Within LDA, MnCdNi2 (space group I4/mmm) is found to have a bulk modulus of 177 GPa. Cu3Se2 (space group R32, rhombohedral) was studied in r2SCAN, where its bulk modulus equals 77 GPa. SnTa2TiC4 (space group R3m, rhombohedral) was studied in PET-OMAD-S (machine-learned potential), where its bulk modulus equals 243 GPa. Within r2SCAN, RhBaO6Br (space group P312, trigonal) is found to have a bulk modulus of 102 GPa. Within optPBE-vdW, ScSCl (space group Pmmn, orthorhombic) is found to have a bulk modulus of 30 GPa. Within MACE-MPA-0 (machine-learned potential), Cu4ScCa2Ge3 (space group P-4m2, tetragonal) is found to have a bulk modulus of 69 GPa. FeRh4La2Sb3 (space group P-4m2, tetragonal) was studied in PET-OMat-S (machine-learned potential), where its bulk modulus equals 119 GPa. InNbTaC (space group P-3m1, trigonal) was studied in PBEsol, where its bulk modulus equals 180 GPa. Within WC, spinel Al2CdO4 (space group Fd-3m, cubic) (at a pressure of 4 GPa) is found to have a bulk modulus of 200 GPa. Within rigid-ion Morse (force field), Sn2Al2BaO8 (space group P-3, trigonal) is found to have a bulk modulus of 63 GPa. Within PBEsol, TaCo4Ge5 (space group P4/mmm) (remark: doubtful: the cell is unstable against strain in DFT) is found to have a bulk modulus of 180 GPa. TaWNb2Si4As4 (space group I4mm) (on the lattice of TaWNb2Si4P4) was studied in PET-OMat-S (machine-learned potential), where its bulk modulus equals 215 GPa. Within PET-OMat-S (machine-learned potential), ZnCo2Sc3 (space group P4/mmm, tetragonal) is found to have a bulk modulus of 97 GPa. Within PBEsol, ordered Ta0.5Nb0.5CoAl2 (space group P-4m2, tetragonal) is found to have a bulk modulus of 136 GPa. Within HISS, ordered MnAl0.5Ga0.5 (space group P4/mmm, tetragonal) (remark: doubtful) is found to have a bulk modulus of 73 GPa. Within MACE-MPA-0 (machine-learned potential), Hf4AuAsO2 (space group P-6m2) is found to have a bulk modulus of 140 GPa. Within PET-OMAD-S (machine-learned potential), Ga6PtCa (space group P4/mmm, tetragonal) is found to have a bulk modulus of 72 GPa. CoMo2 (space group I4/mcm, tetragonal) was studied in PET-OMat-S (machine-learned potential), where its bulk modulus equals 243 GPa. Within HSE12, CdSbS2Cl (space group C2/m, monoclinic) is found to have a bulk modulus of 27 GPa. NbNaRb2O4 (space group I-42m, tetragonal) was studied in PBEsol, where its bulk modulus equals 34 GPa. CuAu3 (space group I4/mmm, tetragonal) was studied in r2SCAN, where its bulk modulus equals 155 GPa. Within MACE-MPA-0 (machine-learned potential), Pt3Mo (space group R-3m, rhombohedral) is found to have a bulk modulus of 258 GPa. Pb3SnO (space group Pm-3m) was studied in MACE-MPA-0 (machine-learned potential), where its bulk modulus equals 64 GPa. Within PET-OMAD-S (machine-learned potential), Cu7Cd (space group Fm-3m) (on the lattice of Cu7In) is found to have a bulk modulus of 129 GPa.